[r2SCAN+rVV10] PrHgSn2 in P4/mmm: E_f = -0.56 eV/atom
[r2SCAN+rVV10] LuCuO2 in R-3m, No. 166: density = 7.84 g/cm³, energy above the lowest-energy combination of other phases = 48 meV atom⁻¹, cohesive energy = 6.21 eV/atom
[DFT (r2SCAN)] BaIrGe3 in I4mm, No. 107: cell volume per atom = 21.3 Å3/atom
[DFT (r2SCAN)] Ag2GaAlO4 in P2/c, No. 13: net spin moment = 0.00 μ_B/atom